Computed values

At the r2SCAN+rVV10 level, a surface Co atom (bonded to 9 Co, and to Cl of the adsorbate; 0.1 Å above the adsorbate-free surface's top heavy atom; one of 4 alike) beside intact adsorbed WCl5 on clean Co(0001) surface (coverage 1.19 × 10¹⁴ cm⁻²) shows a shortest bond length Co-Co of 2.43 Å, a longest bond length Co-Co of 2.52 Å and a bond length Co-Cl (to the adsorbate) of 2.43 Å.